Simulation summary

At the DFT-LDA level, titanium orthosilicate [Cmmm, No. 65] shows a bulk modulus of 276 GPa.
According to r²SCAN, Ga5AlN6 [R3] has a bulk modulus of 200 GPa.